## Ge₅Si (space group Imm2, #44), -0.5% biaxial strain parallel to (001)
SevenNet-0 (machine-learned potential) results
atomic volume: 22.9 Å3/atom

## PbCdTe₂ (lead cadmium telluride) (space group I4/mcm, #140)
SevenNet-0 (machine-learned potential) results
atomic volume: 31.7 Å3/atom